[PET-OMAD-S (machine-learned potential)] Ti2SeS (Imm2, no. 44), niobium-for-titanium substitution (NbTi), site fraction 1/16: substitution energy = 1.04 eV
[r2SCAN+D3(BJ)] CaCdCl4 (C2/m, no. 12) (remark: doubtful): hole conductivity effective mass (directional harmonic mean) = 1.554 mₑ
[PBE+D3(BJ)] Al2SeS (R3m, no. 160), bromine-for-sulfur substitution (BrS) (site 1 of 2), site fraction 1/8: substitution energy = 1.17 eV
[HSE06@PBE] TlSe-type TlInSe2, (101) surface plane, film thickness 7.8 Å: valence band maximum below the vacuum level = 5.31 eV
[revPBE] ZrS2, freestanding sheet, biaxial strain ε∥ = +1%: valence band maximum below the vacuum level = 6.42 eV
[DFT (PBE)] Pt2Si3 (P6_3/mmc, no. 194), (0001) surface plane, film thickness 12.1 Å: WF = 4.33 eV
[r2SCAN+D3(BJ)-ATM] DyLaRu6B3C (P-6m2, no. 187): density of states within about 0.4 eV of the Fermi energy = 0.795 states/eV per atom, spin polarization around the Fermi energy = -28.56 %, largest local spin magnetic moment μ_spin = 4.791 Bohr magnetons
[DFT (PBEsol)] ZrTiSi2 (Pmn2_1, no. 31), (100) surface plane, film thickness 5.6 Å: surface energy per unit area = 2.07 J m-2
[PET-OMat-S (machine-learned potential)] theta-TaN (P-6m2, no. 187), (11-20) surface plane, film thickness 7.3 Å: surface energy per unit area = 2.61 J m-2
[PW91] In2PSb (P3m1, no. 156), germanium-for-antimony substitution (GeSb), site fraction 1/9 (remark: doubtful: it includes the strain energy of another functional's geometry): substitution energy = 0.48 eV
[PBE+D3(BJ)] InS (P6_3/mmc, no. 194), freestanding sheet, 4-layer stack: cleavage energy Ecl = 0.30 J m-2
[DFT (PBEsol)] CoPtSi2 (P2_1, no. 4), (001) surface plane, film thickness 14.1 Å: surface energy per unit area = 1.27 J m-2
[HSE06@PBE] Cd2SSe (P3m1, no. 156), tellurium-for-selenium substitution (TeSe) (site 1 of 3), site fraction 1/9: calculated maximum bandgap in the neighbourhood of the Fermi energy = 1.192 eV, calculated HOMO-LUMO gap = 1.192 eV
[DFT (r2SCAN)] TaWMo (Fmm2, no. 42), (100) surface plane, film thickness 4.8 Å: WF = 3.99 eV
[DFT (PBE)] CoAg3Al6 (P3m1), Cd substituting for Al (next to 1 Co), 1 in 18: density of states within about 0.4 eV of the Fermi energy = 0.239 states/eV per atom
[DFT (PBEsol)] GeSi2C2Sn (P3m1), B substituting for Ge, 1 in 4: density of states within about 0.4 eV of the Fermi energy = 0.094 states/eV per atom